*SiHF → *SiH + *F on the Co/Si-terminated CoSi(100) facet; rev-vdW-DF2 (remark: this method missed its lab check); activation barrier from the adsorbed reactant: 0.58 eV